Computed values

We ran r2SCAN on a Ga dangling bond back-bonded to three N atoms near the interface of SiO2 on the polar faces of GaN (0.7 Å into the GaN from interface 1, the Ga face, (0001), of GaN against SiO2, total charge +1, reaction: Ga-H + H on an anion → bare Ga + H2) (remark: one path at one site in one model; the end is hardly a minimum; not checked against measurements) and found that its energy of the final state relative to the neutral dangling bond alone, H2 in the gas and a hole at the valence edge of GaN is -2.38 eV.